Computed values

r²SCAN run on amorphous InGaZnO4 of low density (5.53 g/cm³), Ga atom (bonded to 4 O; to 5 O without the defect; 2.50 Å from the defect) at an O vacancy (charge +2; the missing O was bonded to 2 In and 2 Ga; nearest metals In at 2.3 Å, Ga at 2.5 Å, In at 2.6 Å, Ga at 3.0 Å and Ga at 3.3 Å) (remark: such values missed their lab check; a learned potential made the glass) finished: nuclear quadrupole coupling constant C_Q of ⁷¹Ga = -22.0 MHz, electric-field-gradient (EFG) asymmetry η = 0.21